We ran r2SCAN on the Al atom at the [1-100]-axis symmetric tilt grain boundary on the (11-22) plane of hcp Ru (most stable site, solute coverage of 1 atom per 0.95 nm²) and found that its shortest Al-Ru distance from the solute is 2.63 Å, its net atomic charge of the Al solute (Bader) is 1.96 e and its atomic volume of the Al solute (Voronoi) is 14.6 Å^3.